DFT results

r2SCAN+rVV10 run on otherwise H-passivated (110) surface of Si, band of the antisymmetric Si-H stretch of SiH3 bonded to Si (one mode per cell) at the reacting site before the step SiH3* → SiH* + H2(g) (at two bonded surface atoms (Si-SiH3 and Si-H)), slab model with a cell area of 1.3 nm² (remark: not checked against measurements; this method's intensities are noisy on Si and Ge, and weak ones by twofold or more) finished: IR intensity per cell with the field normal to the surface = 0.0 km/mol
PBEsol run on (101)-oriented alpha-cristobalite SiO2 with 4.9 Q3 Si-OH surface sites per nm², band of the C-C stretch of CH bonded to two C (mixed with the skeletal bend at CH bonded to two C; bend of CH bonded to two C; the 4th highest in wavenumber of 4 such; one mode per cell) at the reacting site after the step O-H* + SiPh(OMe)3 → O-SiPh(OMe)2* + MeOH, slab model with a cell area of 1.6 nm² (remark: not checked against measurements; the product may have lower forms) finished: IR intensity per cell with the field normal to the surface = 0.6 km/mol